Computed values

Br1 Re1 Sb1 in P-6m2, #187 by DFT (r2SCAN) → density of states within about 0.2 eV of the Fermi level 0.717 states/eV per atom, spin polarisation near the Fermi level 62.33 %, largest spin moment on one atom 2.538 μB